First-principles data

compound & symmetry & system & theory & remark & result \\
\hline
protolytic elimination of HCl from HfCl₄ + N₂H₄ to form Hf(NH₂NH)Cl₃ in the gas phase & - & - & transition-state theory with Eckart tunneling on ωB97M-V//ωB97X-D3(BJ) & this method missed its lab check on rates & log₁₀[k∞(100 °C)/(cm³ molec⁻¹ s⁻¹)] -15.9; log₁₀[k∞(200 °C)/(cm³ molec⁻¹ s⁻¹)] -15.4; log₁₀[k∞(300 °C)/(cm³ molec⁻¹ s⁻¹)] -15.1; log₁₀[k∞(400 °C)/(cm³ molec⁻¹ s⁻¹)] -14.8 \\
gas-phase reaction ZnMe(OMe) → ZnHMe + HCHO & - & - & r²SCAN-D4//PBE0-D3(BJ) & not checked against measurements & one-step enthalpy of the transition state relative to the reactants at 298 K 141.3 kJ mol⁻¹ \\
[Fe(H₂O)₆]^3+ + C₂H₂O₂S^2- = [Fe(C₂H₂O₂S)(H₂O)₄]^+ + 2 H₂O (aqueous) & - & ligand, in any protonation state: thioglycolate & ωB97M-V/SMD//B3LYP-D4 with no outer waters & this method missed its lab check; the method's mean absolute error on like measurements is 8.1 log units; a ligand is largely a radical, so the oxidation state is only formal & log10 of the stability constant at 25 °C 40.7; standard reaction Gibbs energy at 25 °C -232.4 kJ mol⁻¹ \\
low-cristobalite SiO₂ (101) facet terminated by single silanols at 4.9/nm² & - & Hf atom (in C9H16HfN2; bonded to 2 N and 5 C, and to O of the surface) of the adsorbed product of the step O-Hf(C5H5)(NMe2)2* + H → O-Hf(C5H5)(NMe2)(NMeCH2)* + H2 (earlier: HfCp(NMe2)3 binds at O-H and loses NMe2 as HNMe2), at a coverage of 0.61/nm² & PBEsol ΔSCF on r²SCAN+rVV10 geometries & not checked against measurements; the product may have lower forms; less sure for a transition metal in a compound & Hf 4f7/2 core-level shift relative to Hf bonded to 3 N and 5 C in gas-phase HfCp(NMe2)3 0.73 eV \\
BN & F4̄3m, #216 & under (111)[11̄0] shear, all other stress components relaxed & r2SCAN & - & deformation energy (1.4% strain in shear) 1.3 meV atom⁻¹; deformation energy (3.5% strain in shear) 8.1 meV atom⁻¹; deformation energy (7% strain in shear) 32.2 meV atom⁻¹; deformation energy (10.5% strain in shear) 71.8 meV atom⁻¹; deformation energy (14% strain in shear) 125.8 meV atom⁻¹; deformation energy (17.5% strain in shear) 192.9 meV atom⁻¹ \\
clean C54-TiSi₂(001) & - & surface Ti atom (bonded to 8 Si, and to S of the adsorbate; level with the adsorbate-free surface's top heavy atom) beside intact adsorbed MeSH, at a coverage of 0.64/nm² & PBEsol ΔSCF on r²SCAN+rVV10 geometries & its lab check passed, but had no case like this; the thin slab distorts; the surface is metastable, as it has a lower form & Ti 2p3/2 relative binding energy (substrate line set to zero) 0.47 eV \\
RuAl & Pm-3m & randomly placed interstitial N atoms, 2.8 per 100 lattice sites & LDA on PBEsol geometries & - & N(EF) 0.81 states/(eV atom) \\
HCl on Mo(110) & - & - & rev-vdW-DF2 & this method missed its lab check on binding energies; some starts fell apart, so it may be short-lived & harmonic Gibbs free energy of adsorption at 10 Pa and 200 °C 0.60 eV; harmonic Gibbs free energy of adsorption at 10 Pa and 300 °C 0.79 eV; harmonic Gibbs free energy of adsorption at 10 Pa and 400 °C 0.98 eV \\
gaseous TaEtCl2⁻ & - & doublet, anion of: dichloro(ethyl)tantalum & ωB97X-D3(BJ) & a ground state's spin is unsure & centre-to-ligand Ta–C distance 2.167 Å; shortest central atom–ligand distance d(Ta–Cl) 2.335 Å; longest Ta–Cl distance from the central atom to a ligand 2.380 Å; smallest angle between Ta–C and Ta–Cl bonds at the same Ta atom 92 degrees; θ_max(C–Ta–Cl) 122 degrees; Cl-Ta-Cl bond angle 147 degrees \\
a 5-atom Cu cluster on bare AlN(10-10) & - & lowest form found, unreacted with the surface & rev-vdW-DF2 & the same calculation in r2SCAN+rVV10 missed its lab check & Eb = [n E_adatom/slab − E_cluster/slab − (n − 1) E_slab]/n 0.72 eV; energy cost of splitting off one atom as an isolated adatom 1.07 eV; formation energy per atom relative to the bulk metal 0.74 eV; cohesive energy per atom of the adsorbed cluster, including its bonding to the surface, vs. free atoms (positive = bound) 2.86 eV; energy to split into supported clusters of 3 and 2 atoms 0.84 eV \\
polar Pca2₁ phase of HfO₂ with 3.12 cat.% Ca and compensating vacancies on 1.56% of O sites & - & (111) thin film, in-plane biaxial strain -1%, one Hf₃₁CaO₆₃ quasirandom supercell, homogeneous ferroelectric switching with the path passing through the tetragonal polymorph & HSE06 on r²SCAN+rVV10 geometries & - & calculated bandgap (at the transition state) 5.59 eV \\
clean α-Al₂O₃(0001) surface & - & surface Al atom (bonded to 3 O, and to F of the adsorbate; 0.5 Å above the adsorbate-free surface's top heavy atom; one of 2 alike) beside reacted WF6 (split into F4W (on Al and O) and 2 × F (on Al)), at a coverage of 0.73/nm² & PBEsol ΔSCF on r²SCAN+rVV10 geometries & its lab check passed, but had no case like this; other products may be lower & Al 2p3/2 relative binding energy (substrate line set to zero) -0.11 eV \\
zincblende BAs & - & Cl incorporated on the As sublattice, charge state 0, 2 unpaired spins, defect concentration 1e20 cm⁻³ & HSE06 (partly with r²SCAN force constants) + T-matrix and Boltzmann transport & the same calculation in r2SCAN missed its lab check; leaves out scattering by the defect's spin or reorientation; from a small supercell, whose images affect the defect strongly & relative decrease in lattice thermal conductivity κL at 300 K 92 %; Δ(1/κ) at 300 K 6.6 m K/kW \\
amorphous Ga-Zn oxide (Ga:Zn = 1:5) & - & O atom (neighbours Zn at 1.92 Å (which has 4 O), Zn at 1.95 Å (4 O), Zn at 1.96 Å (4 O), Zn at 2.10 Å (3 O); 2.55 Å from the defect) at interstitial H (charge -1; as H on metal; nearest metals Zn at 1.7 Å, Zn at 2.0 Å, Zn at 2.2 Å, Zn at 3.0 Å and Ga at 3.2 Å) & LAK ΔSCF on r²SCAN geometries & not checked against measurements; a learned potential made the glass; usually not the lowest form at this charge; without the cell's charged background, about 0.2 eV higher per unit of positive charge & O 1s core-level shift (CLS) from the mean O binding energy in the pristine film -0.54 eV \\
unsupported 6-cation-layer HfO₂ (001) slab cleaved from the monoclinic P21/c phase & - & 2 NH₃ adsorbed on each surface per 26 Å² cell & one-shot HSE06 on r²SCAN+rVV10 orbitals and geometries & not checked against measurements; sensitive to the arrangement of H & ionisation energy change ΔIE from the bare film (bulk band-edge reference, two-face average) -3.23 eV \\
an isolated pair of neutral Si and Hg atoms & - & lowest electronic state found, head-on collision, by centre-of-mass energy & scalar-relativistic PBE0 & not checked against measurements & minimum interatomic separation R_min in a collision at 1000 eV 0.582 Å; minimum interatomic separation R_min in a collision at 3000 eV 0.4066 Å \\